[r²SCAN] amorphous In-Ga-Zn-O (In:Ga:Zn = 2:1:1), Ga atom (with a share of the trapped electrons; neighbours O at 1.86, 1.88 and 2.03 Å; nearest metal Ga at 2.48 Å; 1.64 Å from the defect) at an O vacancy holding one H (charge -1; as H on metal; the missing O was bonded to 1 In, 2 Ga and 1 Zn; nearest metals Ga at 1.6 Å, Ga at 1.6 Å, Zn at 2.1 Å, In at 2.1 Å and In at 3.7 Å) (remark: a learned potential made the glass; it may ionize in a larger cell; metals trap two of the electrons, and in HSE06 such forms are almost never as stable as charge +1): gain of s electrons in the atom's sphere (relative to the same atom without the defect) = 0.13
[r²SCAN] a-InZnO (In:Zn = 2:1), In atom (with a share of the trapped electrons; neighbours O at 2.08, 2.18, 2.24 and 2.50 Å; nearest metal In at 2.88 Å; 1.33 Å from the defect) at an O vacancy (charge 0; the missing O was bonded to 3 In; nearest metals In at 1.3 Å, In at 1.7 Å, In at 3.4 Å, Zn at 3.5 Å and In at 3.5 Å) (remark: a learned potential made the glass; the structure isn't a minimum in HSE06; it may ionize in a larger cell; includes a lasting rearrangement of the glass): gain of s electrons in the atom's sphere (relative to the same atom without the defect) = 0.12
[r²SCAN] a-InGaO (In:Ga = 1:2), Ga atom (with a share of the trapped electrons; neighbours O at 1.84, 1.89 and 2.00 Å; nearest metal Ga at 2.47 Å; 1.57 Å from the defect) at an O vacancy (charge 0; the missing O was bonded to 2 Ga; nearest metals Ga at 1.6 Å, Ga at 1.7 Å, Ga at 2.6 Å, In at 3.3 Å and In at 3.5 Å) (remark: a learned potential made the glass): gain of s electrons in the atom's sphere (relative to the same atom without the defect) = 0.08
[r²SCAN] amorphous Ga-Zn oxide (Ga:Zn = 5:1), Ga atom (with a share of the trapped electrons; neighbours O at 1.84, 1.92 and 1.98 Å; nearest metal Ga at 2.40 Å; 1.66 Å from the defect) at an O vacancy holding one H (charge -1; as H on metal; the missing O was bonded to 3 Ga; nearest metals Ga at 1.6 Å, Ga at 1.7 Å, Ga at 2.1 Å, Ga at 3.2 Å and Ga at 3.6 Å) (remark: a learned potential made the glass; metals trap two of the electrons): gain of s electrons in the atom's sphere (relative to the same atom without the defect) = 0.11
[r²SCAN] amorphous In-Ga-Zn oxide (In:Ga:Zn = 1:3:6), Zn atom (with a share of the trapped electrons; neighbours O at 1.99, 2.05 and 2.11 Å; nearest metal Ga at 2.41 Å; 4.47 Å from the defect) at an O vacancy holding one H (charge -1; as H on metal; the missing O was bonded to 1 Ga and 3 Zn; nearest metals Ga at 1.8 Å, Zn at 2.0 Å, Zn at 2.0 Å, Zn at 2.6 Å and In at 3.3 Å) (remark: a learned potential made the glass; it may ionize in a larger cell; metals trap two of the electrons, and in HSE06 such forms are almost never as stable as charge +1): gain of s electrons in the atom's sphere (relative to the same atom without the defect) = 0.10
[r²SCAN] amorphous In-Ga-Zn-O (In:Ga:Zn = 3:1:1), In atom (with a share of the trapped electrons; neighbours O at 2.17, 2.18 and 2.19 Å; nearest metal Zn at 3.01 Å; 1.89 Å from the defect) at an O vacancy with one H 2.7 Å away (charge -1; as H on metal; the missing O was bonded to 4 In; the metals nearest to the vacant site are In at 1.9 Å, In at 2.3 Å, In at 2.6 Å, In at 2.7 Å and In at 2.8 Å) (remark: a learned potential made the glass; it may ionize in a larger cell; metals trap two of the electrons, and in HSE06 such forms are almost never as stable as charge +1): gain of s electrons in the atom's sphere (relative to the same atom without the defect) = 0.18
[r²SCAN] amorphous In-Ga oxide (In:Ga = 1:5), Ga atom (with a share of the trapped electrons; neighbours O at 1.94, 2.00, 2.01 and 2.20 Å; nearest metal Ga at 2.54 Å; 3.38 Å from the defect) at interstitial H (charge -1; as a hydroxyl; nearest metals Ga at 2.4 Å, Ga at 2.5 Å, Ga at 2.5 Å, Ga at 2.7 Å and Ga at 2.8 Å) (remark: a learned potential made the glass; metals trap two of the electrons, and in HSE06 such forms are almost never as stable as charge +1): gain of s electrons in the atom's sphere (relative to the same atom without the defect) = 0.08